DFT results

| Compound | Symmetry | System | Functional | Remark | Result |
|---|---|---|---|---|---|
| RbAgF3 | I4/mcm, #140 | r2SCAN structure | DFT (PBEsol) | - | ballistic-limit conductance per cross-sectional area, current crossing the (001) plane 0.273 ×10¹⁵ S/m²; ballistic-limit conductance per cross-sectional area, current crossing the (100) plane 0.197 ×10¹⁵ S/m²; ballistic-limit conductance per cross-sectional area, current crossing the (110) plane 0.181 ×10¹⁵ S/m²; ballistic-limit conductance per cross-sectional area, current crossing the (101) plane 0.235 ×10¹⁵ S/m²; ballistic-limit conductance per cross-sectional area, current crossing the (111) plane 0.221 ×10¹⁵ S/m² |
| NbSi2 (niobium disilicide) | P6222, #180 | free-standing [2-1-10] nanowire (d = 0.84 nm), 18 atoms per repeat, as Nb6Si12, 300 K, current along the wire | RPBE on rescaled r²SCAN geometries | not checked against measurements; partly reconstructed from the ideal cut | ballistic conductance at E − E_F = -0.2 eV 3.68 G₀; ballistic conductance at E − E_F = -0.1 eV 4.53 G₀; ballistic conductance at E − E_F = +0.1 eV 2.30 G₀; ballistic conductance at E − E_F = +0.2 eV 3.42 G₀ |
| Pd (single atom) / free-standing 1L h-BN with one V_B | - | - | r²SCAN+rVV10 | this method missed its lab check | E_b at the lowest-energy site, relative to the free atom (positive = bound) 5.91 eV; transition-state energy relative to the isolated atom, for passage through the sheet -4.34 eV; E_f at the lowest-energy site (μ_Pd = bulk Pd) -1.47 eV; energy relative to bulk Pd at the transition state for passing through 0.10 eV; energy of the lowest-energy site referenced to the adatom on the pristine sheet -4.61 eV; energy relative to an adatom on the pristine sheet at the transition state for passing through -3.05 eV |
| the reaction SiHF2* → SiF2* + H* on Ru/Si-terminated CsCl-type RuSi(110) | - | - | RPBE//rev-vdW-DF2 | - | reaction barrier measured from the adsorbed reactant 0.52 eV |
| α-AlF3 (01-12) surface with one additional AlF3 unit on it | - | reaction AlH* + 2 F* → AlHF2(g) at the added Al atom (originally bonded to 5 F), 1.92 nm² cell | rev-vdW-DF2//r²SCAN+rVV10 | not checked against measurements | energy to desorb the etch product 2.76 eV |
| Cu(111) with adsorbed CH3NC(CH3)NCH2O | - | - | rev-vdW-DF2 | this method missed its lab check | E_f (vs. CH4(g), NH3(g), H2O(g), H2(g)) 4.54 eV |
| AlN(0001) with 75% NH2 and 25% NH3 on the top-layer Al sites | - | B atom (bonded to 3 Cl, and to N of the surface) of intact adsorbed BCl3, coverage 1.00 per nm² | r²SCAN on r²SCAN+rVV10 geometries | the slab has an unscreened polarization field | ground-state partial charge on B from Bader analysis 2.08 e; net Bader charge of the core-ionized boron atom, core-hole charge included 0.70 e; adsorbate's uptake of Bader electrons in response to core ionisation (overstates the charge transfer) 0.64 |
| Lu3Ni2Ge3 | Cmcm, #63 | r2SCAN structure, axes a < b < c | LAK | - | ballistic-limit conductance per cross-sectional area, current crossing the (001) plane 0.203 ×10¹⁵ S/m²; ballistic-limit conductance per cross-sectional area, current crossing the (100) plane 0.315 ×10¹⁵ S/m²; ballistic-limit conductance per cross-sectional area, current crossing the (010) plane 0.255 ×10¹⁵ S/m²; ballistic-limit conductance per cross-sectional area, current crossing the (110) plane 0.304 ×10¹⁵ S/m²; ballistic-limit conductance per cross-sectional area, current crossing the (101) plane 0.305 ×10¹⁵ S/m²; ballistic-limit conductance per cross-sectional area, current crossing the (011) plane 0.233 ×10¹⁵ S/m² |
| AlI2 adsorbed on Al/Ir-terminated IrAl(110) | - | - | rev-vdW-DF2 | this method missed its lab check; some starts fell apart, so it may be short-lived | formation energy w.r.t. Al(s) + HI(g) + H2(g) -4.20 eV |
| amorphous SiO2 with 4.1 OH/nm² | - | reaction O-H* + HfCl4 → O-HfCl3* + HCl at a full inhibitor layer of butyltrihydroxysilane (bound by Si(nBu)(OH)3 + H* → SiC4H11O2* + H2O; 2.8 per nm²), less one molecule per cell,, 1.45 nm² cell | ωB97M-V//r²SCAN+rVV10 | not checked against measurements; one patch of a glass that a learned potential made; the slab has a lower form | reaction energy with the products still adsorbed, referenced to the separated reactants -1.53 eV; reaction energy to the fully separated products, referenced to the separated reactants -1.19 eV |
| a-Si3N4 with an areal density of 4.3 per nm² for NH2 and 4.3 per nm² for NH | - | reaction N-H* + Hf(NMe2)4 → N-Hf(NMe2)3* + HNMe2 (Hf(NMe2)4 = tetrakis(dimethylamido)hafnium) at a full inhibitor layer of CF3COOH (bound by CF3COOH + NH2* → C2O2F3* + NH3; 3.4 per nm²), 1.16 nm² cell, gas at 10 Pa | transition-state theory on optB88-vdW//r²SCAN+rVV10 | not checked against measurements; its edge-sharing tetrahedra may be unusually reactive; one patch of a glass that a learned potential made; the slab has a lower form; with estimated vibrations | log10 of the net rate per site in s⁻¹ at 150 °C, ignoring competing reactions -11.5; log10 of the net rate per site in s⁻¹ at 250 °C, ignoring competing reactions -10.5; log10 of the net rate per site in s⁻¹ at 350 °C, ignoring competing reactions -9.8 |
| pristine Ru(0001) | - | reaction [C3H7O]* + HfCl4 → Cl* + [C3H7O]HfCl3* at a full inhibitor layer of isopropanol (bound by iPrOH → C3H7O* + ½ H2; 3.8 per nm²), less one molecule per cell,, 1.57 nm² cell, gas at 10 Pa | transition-state theory on rev-vdW-DF2//r²SCAN+rVV10 | not checked against measurements; a higher saddle may lie on the way; an unconfirmed saddle; the product can fall back, so it assumes a further step that takes 1 s; the separated products may be too high; with estimated vibrations | log10 of the net rate per site in s⁻¹ at 150 °C, ignoring competing reactions -2.3; log10 of the net rate per site in s⁻¹ at 250 °C, ignoring competing reactions -1.9; log10 of the net rate per site in s⁻¹ at 350 °C, ignoring competing reactions -1.6 |
| C-type yttrium oxide | - | O_i center, charge -1, spin 1/2, about C1 symmetry, nucleus: O with 4 Y at 2.23 to 2.30 Å, 2.71 Å from the atom with the most spin | PBEsol on HSE06 geometries | this charge is never the stable one | Fermi contact hyperfine coupling a_iso of ¹⁷O -7.13 MHz; ¹⁷O anisotropic HFCC A_aniso (A∥ = A_iso + 2A_aniso) -10.5 MHz; ¹⁷O C_Q -0.95 MHz; local spin population from Voronoi analysis 0.067 electrons |
| single gas-phase pair of neutral P and Ti atoms | - | lowest electronic state found, head-on collision, by centre-of-mass energy | scalar-relativistic Hartree-Fock | not checked against measurements | classical turning point at 3000 eV 0.2923 angstrom |
| polar orthorhombic (Pca21) HfO2 with Sc on 6.25% of the cation sites and Nb on 6.25% of the cation sites | - | stress-free, one quasi-random Hf28Sc2Nb2O64 cell | r²SCAN+rVV10 | not checked against measurements | a 5.224 angstrom; cell parameter b 5.006 angstrom; unit-cell edge c 5.035 angstrom |
| In3AlAs4 | P-43m, #215 | Zr_In center, an ordered alloy, with the pure elements as reservoirs | rev-vdW-DF2 with HSE06 band edges | not checked against measurements | formation energy for E_F in the middle of the band gap -0.32 eV; stable charge state q at midgap E_F 1 e |